Calculated properties

- baddeleyite (ZrO₂), Si–O complex (Si_Zr–Oᵢ), charge +1, spin 1/2, about C1 symmetry, nucleus: Zr with 8 O at 2.04 to 2.71 Å, 2.71 Å from the atom with the most spin: hybrid DFT (HSE06) (remark: the isotropic part is numerically unsure by about 3 MHz; the isotropic part lacks core polarization) ⁹¹Zr isotropic hyperfine coupling constant 2.93 MHz